Task: estimate the PBEsol result for rhombohedral Cr2Pd2C (10-11) (space group R-3m, no. 166) (7.2 Å thick film) (remark: doubtful).
Answer: net spin moment 0.20 μ_B/atom

Task: estimate the rMS-RPBEl result for tetragonal ordered La2FeAl0.5Ga0.5C (space group I4/mmm, no. 139).
Answer: net spin moment 0.15 μ_B/atom

Q: What does PBEsol give for trigonal BaOsFeO6 (11-20) (space group P312, no. 149) (10.2 Å thick film) (remark: doubtful)?
A: The net spin moment is 0.33 μ_B/atom.

Q: What does PBEsol give for monoclinic Co2Cu2Ni (space group C2/m, no. 12)?
A: The net spin moment is 0.76 μ_B/atom.

Task: estimate the PBEsol result for VPd5 (space group Cmmm).
Answer: net spin moment 0.10 μ_B/atom

Task: estimate the r2SCAN+rVV10 result for cubic TiVCoAl (space group F-43m, no. 216).
Answer: net spin moment 0.75 μ_B/atom

Q: What does PBEsol give for monoclinic BaCuCoF6 (100) (space group C2, no. 5) (5.6 Å thick film)?
A: The net spin moment is 0.44 μ_B/atom.

Task: estimate the r2SCAN result for tetragonal Rb3NiO2 (100) (space group P4_2/mnm, no. 136) (9.3 Å thick film) (remark: doubtful).
Answer: net spin moment 0.22 μ_B/atom

Q: What does PBEsol give for trigonal Li2NiO2 (0001) (space group P-3m1, no. 164) (4.9 Å thick film)?
A: The net spin moment is 0.40 μ_B/atom.

Q: What does PBEsol give for a (110)-oriented film of LaPtAs (~7 Å thick, indexed on the ordered crystal's axes, outermost La replaced by Eu)?
A: The net spin moment is 0.91 μ_B/atom.

Task: estimate the PBEsol result for FePtO3 (space group Cmmm).
Answer: net spin moment 0.60 μ_B/atom

Q: What does r2SCAN give for tetragonal CeRuAsO (101) (space group P4/nmm, no. 129) (10.8 Å thick film)?
A: The net spin moment is 0.19 μ_B/atom.

Task: estimate the BEEF-vdW result for NiAlO4 (space group Pmmm).
Answer: net spin moment 0.22 μ_B/atom

Task: estimate the r2SCAN result for the (10-10) surface of MoCo5 (space group P-62m) (11.3 Å film) (remark: doubtful).
Answer: net spin moment 1.23 μ_B/atom

Task: estimate the r2SCAN+SOC result for the (100) surface of VSiSb (space group P4/nmm) (3.5 Å film).
Answer: net spin moment 0.66 μ_B/atom

Task: estimate the PBEsol result for a (10-10) film of TaCrAlC (about 8 Å thick (on the ordered crystal's own axes)) (remark: doubtful).
Answer: net spin moment 0.09 μ_B/atom

Task: estimate the r2SCAN result for rhombohedral KOsF6 (potassium hexafluoroosmate(V)) (space group R-3m, no. 166).
Answer: net spin moment 0.38 μ_B/atom

Q: What does HSE06 give for monoclinic MnSnSe4 (space group P2/m, no. 10)?
A: The net spin moment is 0.50 μ_B/atom.

Q: What does HSE06 give for a (001)-oriented film of CrAl2 (slab thickness of about 12 Å)?
A: The net spin moment is 1.13 μ_B/atom.

Task: estimate the r2SCAN result for a (100)-oriented film of ZrCo2P2 (thickness ≈ 7 Å, indices referred to the ordered cell).
Answer: net spin moment 0.37 μ_B/atom

Task: estimate the PBEsol result for tetragonal TbNi2P2 (space group I4/mmm, no. 139).
Answer: net spin moment 1.18 μ_B/atom

Task: estimate the PBEsol result for orthorhombic NbFe4B2 (100) (space group Cmmm, no. 65) (6.7 Å thick film).
Answer: net spin moment 0.73 μ_B/atom

Task: estimate the HSE06 result for monoclinic Cs2Cu2CrTe4 (space group C2/m, no. 12).
Answer: net spin moment 0.31 μ_B/atom

Task: estimate the HSE06 result for the (110) surface of FeCoAl2 (space group Fm-3m) (4.0 Å film).
Answer: net spin moment 1.00 μ_B/atom

Task: estimate the PBEsol result for a (100)-oriented film of LuFe4Ge2 (slab thickness of about 10 Å).
Answer: net spin moment 0.64 μ_B/atom

Task: estimate the vdW-DF-cx+SOC result for MgCoSn (space group P4/nmm).
Answer: net spin moment 0.04 μ_B/atom

Task: estimate the PBEsol result for orthorhombic CrCo5 (010) (space group Amm2, no. 38) (6.1 Å thick film) (remark: doubtful).
Answer: net spin moment 1.15 μ_B/atom

Task: estimate the PBEsol result for rhombohedral CrTi2ZrN4 (11-20) (space group R3m, no. 160) (6.1 Å thick film).
Answer: net spin moment 0.31 μ_B/atom

Task: estimate the r2SCAN result for tetragonal Fe4CoSi (space group P4/mmm, no. 123).
Answer: net spin moment 1.95 μ_B/atom

Q: What does LDA give for orthorhombic Co3Si (010) (space group Cmcm, no. 63) (11.0 Å thick film)?
A: The net spin moment is 0.71 μ_B/atom.

Task: estimate the r2SCAN+D3(BJ)-ATM result for tetragonal Ti4NbGa3 (space group I4/mcm, no. 140).
Answer: net spin moment 0.32 μ_B/atom

Task: estimate the HSEsol result for CaMn4Ge6 (space group I-42m).
Answer: net spin moment 0.94 μ_B/atom